crystal	symmetry	functional	remark	direction-averaged hole mass m$_h$ (harmonic mean) [mₑ]
Al$_2$MgS$_3$Se	Cm	DFT-r2SCAN	doubtful	1.151